TaTi3Si8 (No. 21)
functional: PBE
formation energy from the elements: -0.5 eV per atom

HfZrCN (No. 160)
functional: WC
remark: doubtful: it includes the strain energy of another functional's geometry
formation energy from the elements: -1.5 eV per atom

ordered Mg0.2Zn0.8O (No. 160)
functional: TPSS
remark: doubtful: it includes the strain energy of another functional's geometry
formation energy from the elements: -1.7 eV per atom

BiSnNi2 (No. 187)
functional: PBE
remark: doubtful: it includes the strain energy of another functional's geometry
formation energy from the elements: -0.1 eV per atom

CoIrRuNb (No. 47)
functional: LAK
formation energy from the elements: -0.2 eV per atom

SnCu3Ni3Li (No. 38)
functional: AM05
formation energy from the elements: -0.1 eV per atom

Zn3S2Se (No. 156)
functional: PBE
formation energy from the elements: -0.8 eV per atom

HgZn2STe2 (No. 156)
functional: PBEsol
formation energy from the elements: -0.3 eV per atom

monoclinic zirconium(IV) oxide
functional: r²SCAN
remark: doubtful: it includes the strain energy of another functional's geometry
formation energy from the elements: -3.7 eV per atom
experimental value: formation enthalpy -1101 kJ/mol (monoclinic)

Al2GaIn2Sb5 (No. 8)
functional: PBE
formation energy from the elements: -0.1 eV per atom

GeSi6C7 (No. 119)
functional: PBE
formation energy from the elements: -0.2 eV per atom

LiMoTa2 (No. 225)
functional: PET-OMat-S (machine-learned potential)
formation energy from the elements: 0.2 eV per atom

NbTaK2O6 (No. 25)
functional: LDA
remark: doubtful: it includes the strain energy of another functional's geometry
formation energy from the elements: -3.0 eV per atom

Nb2Te3Se (P3m1)
functional: SevenNet-0 (machine-learned potential)
remark: doubtful: it includes the strain energy of another functional's geometry
formation energy from the elements: -0.6 eV per atom

Zr3Si3N8 (No. 174)
functional: PBE
formation energy from the elements: -1.1 eV per atom

ordered CdS0.75Te0.25 (No. 156)
functional: MACE-MPA-0 (machine-learned potential)
formation energy from the elements: -0.6 eV per atom

InCaAs (No. 194)
functional: PBEsol
formation energy from the elements: -0.5 eV per atom

Sc2CO (No. 187)
functional: LDA
formation energy from the elements: -2.0 eV per atom

CrHg2O4 (No. 15)
functional: rev-vdW-DF2
formation energy from the elements: -1.2 eV per atom

δ-niobium(III) nitride
functional: PET-OMAD-S (machine-learned potential)
formation energy from the elements: -1.2 eV per atom
experimental value: NbN (phase not stated): formation enthalpy -236.4 kJ/mol (298.15 K)

Ga5SbSe4Te5 (No. 8)
functional: LDA
formation energy from the elements: -0.3 eV per atom

CaNSe3 (No. 148)
functional: vdW-DF-cx
remark: doubtful: it includes the strain energy of another functional's geometry
formation energy from the elements: -0.4 eV per atom

Bi2Ni (No. 157)
functional: MACE-MPA-0 (machine-learned potential)
formation energy from the elements: 0.0 eV per atom

gadolinium orthoaluminate (No. 221)
functional: PBE
formation energy from the elements: -3.2 eV per atom
experimental value: GdAlO3 (perovskite, Pnma): formation enthalpy -1785 kJ/mol (298 K)

ordered Ta0.8Nb0.2C (No. 166)
functional: SevenNet-0 (machine-learned potential)
formation energy from the elements: -0.6 eV per atom

SnWC2 (No. 156)
functional: PBEsol
formation energy from the elements: 0.8 eV per atom

GaInPI (No. 99)
functional: rev-vdW-DF2
formation energy from the elements: 0.0 eV per atom

HfSc2SiO7 (No. 8)
functional: PBE
formation energy from the elements: -3.3 eV per atom

In3PBi2 (No. 156)
functional: r²SCAN
formation energy from the elements: -0.1 eV per atom

La2TiInO6 (R-3)
functional: SevenNet-l3i5 (machine-learned potential)
formation energy from the elements: -2.8 eV per atom

ZrHfSrBaO6 (No. 216)
functional: PBE
formation energy from the elements: -3.4 eV per atom

AlMn2Y2Sb (No. 38)
functional: SevenNet-l3i5 (machine-learned potential)
formation energy from the elements: -0.4 eV per atom